First-principles data

crystal & system & theory & remark & result \\
\hline
interstitial H at the Σ5 (210)[001] symmetric tilt grain boundary in fluorite NiSi2 & one solute atom per 1.30 nm² & RPBE & not checked against measurements & ground-state-site segregation energy from an interstitial site in bulk NiSi2 (negative if energetically favourable) -1.22 eV \\
interstitial O at the metastable form of the coincidence interface of Si-terminated NiSi2(111) with O-terminated α-quartz SiO2(0001) & most stable interstitial site, 0.88 nm² per solute atom, 7:4 coincidence of surface unit cells, 19.1° in-plane rotation, strain in SiO2 of 2.4% and 2.4% & r2SCAN meta-GGA & not checked against measurements; an idealized interface, with no sites tried inside the SiO2; the partner has distorted; the clean interface may be only metastable & ΔE for moving the solute from an interstitial site in bulk NiSi2 to the segregation site (negative = downhill) -3.38 eV \\